Computed values

1. cubic SnRh$_6$Sb [Fm$\bar{3}$m]: LAK density of states within about 0.4 eV of the Fermi energy 0.810 states/eV per atom
2. monoclinic GaIn$_3$Se$_4$ [Cm], atomically thin sheet, 1 layer: r2SCAN+rVV10 CBM effective mass 0.19 m_e
3. (100)-oriented tetragonal Y$_4$CSn$_2$ surface [I4/mmm], 9.5 Å film: PBEsol surface formation energy 1.19 J/m2
4. (001)-oriented orthorhombic Mo$_8$WNb$_3$ surface [Immm], 9.5 Å film: PBEsol surface formation energy 3.75 J/m2